First-principles data

When rhombohedral Zr5C4O [R-3m, No. 166] is calculated with r2SCAN, the bulk elastic modulus is 219 GPa.
When triclinic Zn3Ta14S24 [P1, No. 1] is calculated with r2SCAN, the bulk elastic modulus is 103 GPa.
We ran r2SCAN+rVV10 on orthorhombic Ba2ZnP2 [Ibam, No. 72] and found that its bulk elastic modulus is 47 GPa.
We ran r2SCAN on FePt3Zn [C2/c] and found that its bulk elastic modulus is 212 GPa.
When hexagonal Zr4N3S [P6_3/mmc, No. 194] is calculated with r2SCAN, the bulk elastic modulus is 219 GPa.
When orthorhombic HoPdGa [Pnma, No. 62] is calculated with r2SCAN, the bulk elastic modulus is 107 GPa.
When monoclinic FeAu2ScO6 [C2/c, No. 15] is calculated with r2SCAN+U, the bulk elastic modulus is 144 GPa.
When monoclinic AgHfO(PO4) [C2/c, No. 15] is calculated with r2SCAN, the bulk elastic modulus is 102 GPa.